At the r2SCAN+rVV10 level, a freestanding HfO2 membrane with (101) faces and 5 cation layers, derived from the tetragonal P42/nmc polymorph (indexed on a 3.6 × 3.6 × 5.2 Å cell, with 4 H2O taken up on each face per 45 Å² cell) (remark: not checked against measurements; it may have no barrier to the lower form; some molecules are loosely bound and turn easily; sensitive to the arrangement of H; only metastable) shows a mean length of the bonds from μ_2-OH to cations on the higher-vacuum-level face of 2.13 angstrom, an avg. Bader charge of 2-fold cation-coordinated OH on the slab face with higher E_vac of -0.68 e, a mean Bader charge of H2O bound to no cations (at the face with the higher vacuum level) of 0.00 e, an average bond length d of H2O with 1 cation neighbor on the higher-vacuum-level side of 2.31 angstrom and an average Bader charge of H2O bonded to 1 cation on the surface with the higher vacuum level of 0.02 e. At the r2SCAN+rVV10 level, a Pca2_1 Hf0.5Zr0.5O2 (001) slab in vacuum (6 cation layers) (polar axis c, Hf and Zr in alternate planes, at +1.5% biaxial strain, with 1 × (OH⁻ added on the positive face and H⁺ added on the negative face) per 27 Å² cell) (remark: not checked against measurements) shows an average bond length of OH coordinated to 2 cations on the negatively polarized surface of 2.20 angstrom and a mean net charge from Bader analysis of OH with 2 cation neighbours on the polarisation's negative face of -0.68 e.